First-principles data

Ag2 Al7 La3 (space group R-3m, #166), point defect Vac_La^0 (20-fold site), 48 atoms per supercell by r²SCAN+D4 → density of states within about 0.4 eV of the Fermi level 0.408 states/eV per atom
Cd4 Te7 Zn3 (space group Imm2, #44), point defect Cu_i^0, 28-atom simulation cell, with respect to the elemental phases by HSE06 (remark: doubtful: it includes the strain energy of another functional's geometry) → formation energy 1.87 eV
Ge6 Sn1 Te8 (space group R-3, #148) by rev-vdW-DF2 → volume 30.2 Å³ per atom
ordered CoGe0.5Si0.5 (space group R3, #146) by HSE06 → theoretical gap between filled and empty levels 0.000 eV
Hf1 Sb1 Se4 (space group C2/m, #12) by HSE06+D3(BJ) → density of states within about 0.2 eV of the Fermi level 0.273 states/eV per atom
Cu1 Ga1 Mg4 (space group I422, #97), point defect Cd_Mg, 1 of 16 replaced by HISS → density of states within about 0.4 eV of the Fermi level 0.311 states/eV per atom
Fe2 Mn1 N1 Zn1 (space group P4/mmm, #123), point defect Mn_Zn^0, 30 atoms per supercell by PBEsol+DMFT → largest lasting moment of a d shell in the paramagnet 3.884 μB, largest instantaneous moment of a d shell 3.980 μB
rock-salt ScN (space group Fm-3m), Ru substituting for Sc, 1 in 16 by r²SCAN → lattice constant a 4.474 Å, mean distance from the doped site to its 6 nearest neighbours 2.227 Å, change in volume per atom -1.592 %
zinc-blende InP (space group F-43m), (110) surface, 10.4 Å film by evGW0@r²SCAN → theoretical smallest direct gap 2.212 eV [expt.: bulk InP (zinc blende, F-43m): band gap 1.34 eV (300 K)]
Hf5 Si3 (space group P63/mcm, #193), point defect Fe_Si, 16.7% Fe-doped by LDA → density of states within about 0.4 eV of the Fermi level 0.765 states/eV per atom, spin polarisation near the Fermi level -0.39 %, net spin moment of the cell 0.524 μB, largest spin moment on one atom 0.501 μB
Ge2 La1 Mn3 (space group P63/mmc, #194) by PET-OMat-S (machine-learned potential) → shear modulus (Hill average) 45.84 GPa, Young's modulus (Hill average) 117.4 GPa, elastic constant C11 156.4 GPa, elastic constant C12 97.37 GPa, elastic constant C13 37.79 GPa, elastic constant C33 152.0 GPa
Al8 Ga1 In1 N10 (space group P4/m, #83) by PET-OMat-S (machine-learned potential) → volume 9.1 Å³ per atom
KYRuH6 (space group F-43m) by evGW0@r²SCAN → theoretical widest gap near the Fermi level 3.712 eV, theoretical gap between filled and empty levels 3.712 eV
Mn1 N3 Zn2(110) (space group Cmc21, #36), slab thickness = 9.4 Å by MACE-MPA-0 (machine-learned potential) (remark: not the ground state) → surface energy 1.14 J/m²
N6 Nb1 Ta4 V1 (space group P-6, #174), point defect Va_Ta^0 (site 1 of 3), 36-atom simulation cell, with respect to the elemental phases by SevenNet-0 (machine-learned potential) → formation energy 2.33 eV
Co1 Ir1 Sc1 Sn1(110) (space group F-43m, #216), slab thickness = 6.7 Å by PBEsol → surface energy 1.60 J/m²